Computed values

According to DFT (r2SCAN), Au3Sn2Sb (space group C2/c) has a shortest Au–Sb bond length of 2.75 Å and a shortest Au–Sn bond length of 2.78 Å.

According to DFT (r2SCAN), BaSi6 (space group Im-3m) has a shortest Si–Si distance of 2.38 Å and a shortest Ba–Si bond length of 3.77 Å.

At the DFT (r2SCAN) level, RbK2YV2O8 (space group P-3m1) shows a shortest V–O bond length of 1.65 Å, a shortest Y–O bond length of 2.24 Å, a shortest K–O bond length of 2.59 Å and a shortest Rb–O bond length of 3.07 Å.

At the DFT (r2SCAN) level, NiIrSn4 (space group P4/mmm) shows a shortest Ni–Sn bond length of 2.70 Å and a shortest Ir–Sn bond length of 2.74 Å.

According to r²SCAN+rVV10, Sr2PdBr (space group P21/m) has a shortest Pd–Pd distance of 2.87 Å, a shortest Sr–Pd bond length of 3.07 Å and a shortest Sr–Br bond length of 3.32 Å.

At the DFT (r2SCAN) level, MnRh6Pd (space group P4/mmm) shows a shortest Mn–Rh bond length of 2.67 Å, a shortest Rh–Rh distance of 2.67 Å and a shortest Rh–Pd bond length of 2.69 Å.

According to DFT (r2SCAN), Sr4Ce3PaN8 (space group R-3m) has a shortest Pa–N bond length of 2.36 Å, a shortest Ce–N bond length of 2.44 Å and a shortest Sr–N bond length of 2.71 Å.

At the r²SCAN+rVV10 level, RbTlCl3 (space group R-3) shows a shortest Tl–Cl bond length of 2.60 Å and a shortest Rb–Cl bond length of 3.29 Å.

According to r²SCAN+rVV10, Li2LaSbSe4 (space group Imma) has a shortest Li–Se bond length of 2.80 Å, a shortest Sb–Se bond length of 2.89 Å and a shortest La–Se bond length of 2.98 Å.

According to r²SCAN+rVV10, C6H16I2N2Pd (space group C2/c) has a shortest H–C bond length of 1.09 Å, a shortest N–C bond length of 1.48 Å, a shortest N–Pd bond length of 2.13 Å and a shortest Pd–I bond length of 2.61 Å.

According to DFT (r2SCAN), Hf2ZrPd3 (space group Cmmm) has a shortest Hf–Pd bond length of 2.80 Å and a shortest Zr–Pd bond length of 2.83 Å.

According to DFT (r2SCAN), CaNiIrSi2 (space group I-4m2) has a shortest Ir–Si bond length of 2.35 Å, a shortest Ni–Si bond length of 2.35 Å and a shortest Ca–Si bond length of 3.09 Å.